Simulation summary

Mg2ZrLi in P4/mmm, No. 123
functional: mBEEF
DOS within ~0.2 eV of EF: 0.813 states/eV per atom
average band velocity magnitude at EF: 4.136 10⁵ m/s

Y2ZnNi3 in R-3m
functional: HISS
V/N: 16.1 Å3/atom

Cu2NiSiO4 in P2/m, No. 10, -0.8% uniaxial strain along [001]
functional: GW (G₀W₀@HSE06)
theoretical bandgap energy: 3.41 eV

In2GaAl3N6 in P31m, No. 157
functional: DFT (PBEsol)
remark: without LO-TO splitting
highest-frequency Γ mode without LO–TO splitting: 708 cm^-1

K2MoBr6 in R-3, No. 148
functional: rVV10
V/N: 30.6 Å3/atom

Lu2AsO2 in I4/mmm
functional: DFT (PBEsol)
V/N: 16.6 Å3/atom

CdZn3S3Te in P3m1, No. 156, at 1 GPa
functional: hybrid DFT (HSE06)
V/N: 23.1 Å3/atom

ScSnIO6 in P312, No. 149
functional: MS1
electron effective mass m*: 0.84 m0

SbN9 in R-3, No. 148
functional: PET-OMat-S+D3(BJ) (machine-learned potential)
remark: without LO-TO splitting
highest-frequency Γ mode without LO–TO splitting: 2259 cm^-1

MnZnSn in P4/nmm, No. 129
functional: SevenNet-0 (machine-learned potential)
remark: not the ground state
Hill-averaged shear modulus GH: 26.65 GPa
Hill Young's modulus EH: 69.57 GPa
C11: 87.01 GPa
C12: 30.06 GPa
C13: 47.45 GPa
C33: 132.2 GPa

Mg2NH in R-3m
functional: DFT (PBEsol)
V/N: 13.0 Å3/atom

Rb3BAs2 in C2/c, at 4.5 GPa
functional: PBEsol0
theoretical min. direct gap: 3.058 eV

VNiSi in Imma, No. 74
functional: SevenNet-l3i5 (machine-learned potential)
V/N: 12.1 Å3/atom

Sc2TiRu3Si3 in Amm2, No. 38
functional: LAK
theoretical bandgap energy: 0.00 eV

Hf2TiSe3Te3 in P3m1, No. 156, at 0.5 GPa
functional: N12-SX
DOS within ~0.2 eV of EF: 0.155 states/eV per atom

FrScS2 in P63/mmc
functional: DFT (PBEsol)
C13: 27.79 GPa
C33: 111.4 GPa
C44: 28.48 GPa
Poisson's ratio (Hill): 0.251
vL (polycrystal): 4.122 km/s
polycrystalline shear wave velocity: 2.376 km/s

chalcopyrite MgSiP2
functional: DFT (r2SCAN)
lattice parameter a: 5.713 Å
c-axis length: 10.18 Å
crystallographic density Dx: 2.285 g/cm³
average distance from each atom to its closest neighbor: 2.323 Å
P–neighbour distance averaged over the 2 closest atoms: 2.250 Å
experiment: a = 5.72, c = 10.12 Å (chalcopyrite, 298 K), density 2.29 g/cm³ (chalcopyrite, from lattice constants)

ordered In0.75Ga0.25Se in R3m, No. 160, -1.6% uniaxial strain along [11-20]
functional: rVV10
total energy per atom referenced to zero strain: 1.301 meV per atom
longitudinal stress in uniaxial tension (+) or compression (−): -0.897 GPa

VTaRh6 in P4/mmm, No. 123
functional: r2SCAN+SOC
heat of formation: -0.52 eV per atom

ScCu5 in F-43m, No. 216
functional: hybrid DFT (HSE06)
lowest optical phonon frequency at Γ (imaginary shown as negative): 84.71 cm^-1

Rb2Sc2F4BrCl3 in I4mm, No. 107
functional: r2SCAN+D3(BJ)
static relative permittivity: 6.9

Rb2LiIrI2Br4 in C2/m, No. 12
functional: vdW-DF2
Rb2LiIrBr6–Rb2LiIrI6 mixing energy (P-3m1 endmembers as reference): -4.257 meV per atom

Zn2Al3 in R-3m
functional: DFT (PBEsol)
V/N: 15.5 Å3/atom

CuPt-ordered GaAs0.5Sb0.5, +1.5% biaxial strain in the (0001) plane
functional: DFT (LDA)
theoretical bandgap energy: 0.00 eV
experiment: unstrained GaAs0.5Sb0.5 (alloy, F-43m): band gap 0.81 eV